gamma-copper molybdate in P-1, substitutional In on the Cu site (site 2 of 3), substituted fraction x = 1/6 by r2SCAN => a-axis length 6.410 Å, unit cell dimension b 7.939 Å, lattice parameter c 9.719 Å, avg. dopant–NN distance (5 neighbors) 2.090 Å, relative change in volume per atom 1.738 %
monoclinic MgZn7S5Se3 in Cm, substitutional Te on the S site (site 3 of 5), substituted fraction x = 1/10 by r2SCAN => a-axis length 26.65 Å, unit cell dimension b 3.941 Å, lattice parameter c 6.824 Å, avg. dopant–NN distance (4 neighbors) 2.569 Å, relative change in volume per atom 2.558 %
orthorhombic KLaTi2O6 in Amm2, substitutional H on the O site (site 3 of 3), substituted fraction x = 1/24 by PBEsol => a-axis length 7.787 Å, unit cell dimension b 5.500 Å, lattice parameter c 5.500 Å, avg. dopant–NN distance (2 neighbors) 2.057 Å, relative change in volume per atom 0.069 %
tetragonal La12AgAl3 in P4/mmm, substitutional Ge on the Al site (site 2 of 2), substituted fraction x = 1/6 by r2SCAN => a-axis length 4.968 Å, lattice parameter c 19.94 Å, avg. dopant–NN distance (12 neighbors) 3.477 Å, relative change in volume per atom -0.747 %